[PBE+D3(BJ)] rutile GeO₂, TiO2 (rutile) type input geometry (remark: doubtful: it includes the strain energy of another functional's geometry): energy relative to the Pbcn phase = -32.58 meV atom⁻¹
[PET-OMAD-S (machine-learned potential)] TiO2(B) [C2/m]: energy relative to the Pbcn phase = -13.15 meV atom⁻¹
[WC] cotunnite-type MgH₂ (remark: doubtful: it includes the strain energy of another functional's geometry): energy relative to the Pbcn phase = 54.00 meV atom⁻¹